First-principles data

With MS0, we obtain for cubic Dy-Hg compound DyHg (Pm-3m) a DOS near EF (about ±0.2 eV) of 4.381 states/eV per atom, a mean magnitude of the group velocity on the Fermi surface of 1.032 10⁵ m/s, a spin polarization near the Fermi level of -87.34 % and a maximum atom-resolved spin moment of 4.473 μ_B.
With DFT-HSE06, we obtain for rhombohedral CNb2Sb (R-3m) a DOS near EF (about ±0.4 eV) of 0.515 states/eV per atom.
With DFT-PBEsol, we obtain for a (101) surface slab of CdO (cadmium(II) oxide) (slab thickness of about 10 Å) an electron affinity χ of 4.92 eV.
With DFT-r2SCAN, we obtain for monoclinic Cs4CuAgAs2 (cesium copper silver arsenide) (C2/m) a hole eff. mass (directional harmonic avg.) of 1.183 m0, a polycrystalline shear modulus in the Voigt-Reuss-Hill approximation of 5.73 GPa, a Hill Young's modulus EH of 15.53 GPa, a Cs2AgAs–Cs2CuAs mixing energy (Cmcm endmembers as reference) of 2.085 meV per atom, a ν (Hill average) of 0.356 and a polycrystalline longitudinal sound velocity of 2.286 km s⁻¹.
Calculations on orthorhombic Hf3Co2Ge3 (hafnium cobalt germanide) (Cmcm) with DFT-r2SCAN yield a ΔEf of -0.62 eV atom⁻¹.
Calculations on a neutral Ti_i center in rhombohedral Ti3InS6 (titanium indium sulfide) (R-3) (40-atom supercell) with rMS-RPBEl yield a DOS near EF (about ±0.4 eV) of 0.440 states/eV per atom.
With HSE12s, we obtain for a neutral S vacancy (next to 2 Sn and 1 W) in a sheet of TaW2SnS8 (36-atom cell) (remark: doubtful) a work function of 5.63 eV.
Calculations on monoclinic Cu5AgO2 (copper silver oxide) (Cm) with DFT-r2SCAN yield a mass density of 8.085 g/cm3, a ⟨dNN⟩ of 2.011 Å, a lattice parameter along the a axis of 4.826 Å, a unit-cell edge length b of 8.333 Å, a lattice parameter c of 4.766 Å and a ∠(a, c) of the conventional cell of 101.3 degrees.
Calculations on an In_Al center in cubic V-Al-Sn compound V6AlSn (Pm-3) (sublattice concentration 1/4) with WC yield a DOS near EF (about ±0.4 eV) of 1.375 states/eV per atom.
Calculations on a neutral Se_Te center in rhombohedral AcKSeTe (R3m) (relative to the pure elements, supercell of 28 atoms) with SevenNet-0 (machine-learned potential) yield an E_f of -0.71 eV.
With EV93, we obtain for rhombohedral Nb-Ni compound NbNi3 (R-3m) a DOS near EF (about ±0.4 eV) of 0.857 states/eV per atom.
Calculations on rhombohedral Zr2Mo2C3 (zirconium molybdenum carbide) (R3m) with DFT-PBEsol yield a min. optical phonon freq. at Γ (imag. as negative) of 66.62 1/cm.